First-principles data

## FeCo3Ni8 (P-31m)
PBEsol results
polycrystalline shear wave velocity: 3.423 km/s
θD from the mean sound velocity: 520.4 K

## VW3Pd2 (P4mm)
PBEsol results
polycrystalline shear wave velocity: 2.075 km/s
θD from the mean sound velocity: 284.0 K

## Ca4Pd4As3P (Fmm2)
PET-OMat-S (machine-learned potential) results
polycrystalline shear wave velocity: 2.040 km/s
θD from the mean sound velocity: 245.3 K

## AgBC4N4 (P-43m)
PBEsol results
remark: doubtful: two programs disagree under PBEsol
polycrystalline shear wave velocity: 1.463 km/s
θD from the mean sound velocity: 188.1 K

## Nb2CoIrPb2 (P-4m2)
HSE06 results
polycrystalline shear wave velocity: 2.303 km/s
θD from the mean sound velocity: 287.1 K

## IrSn2Pb2 (Pnc2)
PET-MAD-S 1.6 (machine-learned potential) results
polycrystalline shear wave velocity: 1.483 km/s
θD from the mean sound velocity: 167.7 K

## Mg2LaPt (Cmcm)
HSE06 results
polycrystalline shear wave velocity: 2.120 km/s
θD from the mean sound velocity: 245.9 K

## ordered Bi3CuSi0.5Ge0.5Se7 (P3)
MACE-MPA-0 (machine-learned potential) results
polycrystalline shear wave velocity: 1.288 km/s
θD from the mean sound velocity: 141.5 K

## ordered Cs0.5Rb0.5AuS2 (P4/m)
PBEsol results
polycrystalline shear wave velocity: 1.508 km/s
θD from the mean sound velocity: 166.2 K

## Co2Al3 (R-3m)
PBEsol results
polycrystalline shear wave velocity: 3.590 km/s
θD from the mean sound velocity: 510.6 K

## Zn6TeS5 (P31m)
Stillinger-Weber (force field) results
polycrystalline shear wave velocity: 2.553 km/s
θD from the mean sound velocity: 307.4 K

## Ba3RaF8 (Pm-3m)
PET-MAD-S 1.6 (machine-learned potential) results
polycrystalline shear wave velocity: 2.228 km/s
θD from the mean sound velocity: 271.7 K

## Sn3GeSi9C (Cm)
PET-OMat-S (machine-learned potential) results
polycrystalline shear wave velocity: 3.261 km/s
θD from the mean sound velocity: 388.3 K

## ZrUS2Se2 (Pmn2_1)
MACE-MPA-0 (machine-learned potential) results
polycrystalline shear wave velocity: 2.340 km/s
θD from the mean sound velocity: 286.5 K

## RhPt2Cu2Ni3 (C2/m)
MACE-MPA-0 (machine-learned potential) results
polycrystalline shear wave velocity: 2.529 km/s
θD from the mean sound velocity: 359.6 K

## Pb5SnSeS5 (Pm)
PET-OMat-S (machine-learned potential) results
polycrystalline shear wave velocity: 1.767 km/s
θD from the mean sound velocity: 194.7 K

## ordered Ru5Si0.5Ge0.5 (C2/m)
PET-MAD-S 1.6 (machine-learned potential) results
polycrystalline shear wave velocity: 3.034 km/s
θD from the mean sound velocity: 423.7 K

## Ca6Cu6As3PSb2 (P-6)
PET-OMAD-S (machine-learned potential) results
polycrystalline shear wave velocity: 2.917 km/s
θD from the mean sound velocity: 360.9 K

## MgCdZn4S6 (Cm)
MACE-MPA-0 (machine-learned potential) results
polycrystalline shear wave velocity: 2.646 km/s
θD from the mean sound velocity: 316.7 K

## Zr2RuOsFe2Sn2 (P-42m)
PET-OMat-S (machine-learned potential) results
polycrystalline shear wave velocity: 2.970 km/s
θD from the mean sound velocity: 388.9 K

## InPd4BiSb2 (Imm2)
r2SCAN results
polycrystalline shear wave velocity: 1.661 km/s
θD from the mean sound velocity: 202.8 K

## Mg2HfGeO6 (R3)
SevenNet-0 (machine-learned potential) results
polycrystalline shear wave velocity: 3.472 km/s
θD from the mean sound velocity: 519.8 K

## Fe4PdNi7 (Cmmm)
EAM (force field) results
polycrystalline shear wave velocity: 2.430 km/s
θD from the mean sound velocity: 359.5 K

## ordered Mg0.5Zn0.25Cd0.25S (Cm)
SevenNet-0 (machine-learned potential) results
polycrystalline shear wave velocity: 2.616 km/s
θD from the mean sound velocity: 306.7 K

## ordered ScMnSi0.25Ge0.75 (Pm)
MACE-MPA-0 (machine-learned potential) results
remark: not the ground state
polycrystalline shear wave velocity: 3.162 km/s
θD from the mean sound velocity: 410.1 K

## Hf6MnAsP (P-6)
MACE-MPA-0 (machine-learned potential) results
polycrystalline shear wave velocity: 2.079 km/s
θD from the mean sound velocity: 262.7 K

## TiNb2Co8Al (Fmm2)
SevenNet-0 (machine-learned potential) results
polycrystalline shear wave velocity: 2.553 km/s
θD from the mean sound velocity: 371.1 K

## Rh2Co3 (R-3m)
PBEsol results
polycrystalline shear wave velocity: 3.443 km/s
θD from the mean sound velocity: 499.4 K

## BaSr2Mg2As4 (C2/m)
PET-OMat-S (machine-learned potential) results
polycrystalline shear wave velocity: 2.380 km/s
θD from the mean sound velocity: 258.4 K

## ordered TlAl0.5Ga0.5Se2 (I-42m)
PBEsol+D3 results
polycrystalline shear wave velocity: 1.709 km/s
θD from the mean sound velocity: 193.5 K

## V5InBC (Imm2)
MACE-MPA-0 (machine-learned potential) results
polycrystalline shear wave velocity: 2.878 km/s
θD from the mean sound velocity: 416.8 K

## ordered Rb0.5K0.5MnCl3 (Cmmm)
r2SCAN results
polycrystalline shear wave velocity: 2.397 km/s
θD from the mean sound velocity: 271.4 K